Simulation summary

Crystal; Space group; Theory; Result
CsRbSiO3; No. 12; r²SCAN; "number of electrons in occupied 2p states per O atom 5.2; barycentre of the filled part of the O 2p band referenced to the valence band edge E_v -1.97 eV"
LaAsSe; No. 11; HSE06; calculated band gap E_g 0.0 eV
scandium magnesium carbide Sc3MgC4; No. 71; r²SCAN; "number of electrons in occupied 3d states per Sc atom 1.9; barycentre of the filled part of the Sc 3d band referenced to the Fermi energy -2.69 eV; number of electrons in occupied 2p states per C atom 3.4; barycentre of the filled part of the C 2p band referenced to the Fermi energy -4.43 eV"
strontium scandium molybdenum oxide Sr2ScMoO6; No. 14; r2SCAN+U; "T_C 20 K; magnetic transition temperature from mean-field theory (MFT) 32 K; paramagnetic Curie temperature θ_p 32 K; energy width of the spin-wave spectrum 47 meV; spin-wave exchange stiffness D 49 meV Å²; exchange stiffness 0.15 pJ/m"